Computed values

r²SCAN+rVV10 predicts that C$_4$H$_6$ON$_2$S$_2$ (P-1, #2) has an oxygen electric field gradient (V$_{zz}$) of 16.5 ×10²¹ V/m², an asymmetry parameter η of the O EFG tensor of 0.62, a magnitude of C$_Q$(O) of 10.2 MHz and a highest NQR transition frequency for O of 2.89 MHz.